First-principles data

chalcopyrite GeMgSb₂ by r²SCAN+rVV10 → ΔEf -0.11 eV/atom
rhombohedral K₂O₃Sn₂ by HSE06 hybrid DFT → ΔEf -1.42 eV/atom
CdGe₂MgP₄ [#82] by r²SCANh → ΔEf -0.30 eV/atom
monoclinic NbTe₂ [#12] by vdW-DF3-opt2 → ΔEf -0.46 eV/atom
BiTi₂Zr [#131] by r²SCAN+rVV10 → ΔEf -0.20 eV/atom
ZnSiAsP [I212121] by r2SCAN meta-GGA → ΔEf -0.33 eV/atom
BiCaLaO₆Sr [#7] by HSE06 hybrid DFT → ΔEf -2.45 eV/atom
Mn₂Na₃O₆Sb [#12] by r²SCAN+U → ΔEf -1.97 eV/atom
OsTm₃ [#62] by r2SCAN meta-GGA → ΔEf -0.35 eV/atom
half-Heusler NiSbSc by r2SCAN meta-GGA → ΔEf -0.99 eV/atom
Ge₂Pt [#58] by optB86b-vdW → ΔEf -0.34 eV/atom
Al₄Ta₂Y [#139] by r2SCAN meta-GGA → ΔEf -0.43 eV/atom